Simulation summary

pristine am-InGaZnO4 surface, surface In atom (bonded to 3 O, and to C of the adsorbate; 0.6 Å below the adsorbate-free surface's top heavy atom) beside reacted InEt3 (split into C4H10In (on O) and C2H5 (on In)), adsorbate coverage of 0.86 per nm² by PBEsol ΔSCF on r²SCAN+rVV10 geometries (remark: its lab check passed, but had no case like this; one small patch, and a learned potential made the glass; its calibration, in a metal, may not carry over; other products may be lower) => core-level In 3d5/2 binding energy (from the vacuum level of the adsorbate-free surface, calibrated to one measured line) 450.23 eV
fluorinated (111) surface of cubic bixbyite In2O3 with 3.4 bridging F atoms per nm², surface In atom (bonded to 5 O; 1.5 Å below the surface's top heavy atom; one of 6 alike) by PBEsol ΔSCF on r²SCAN+rVV10 geometries (remark: its lab check passed, but had no case like this; its calibration, in a metal, may not carry over) => core-level In 3d5/2 binding energy (from the vacuum level, calibrated to one measured line) 450.18 eV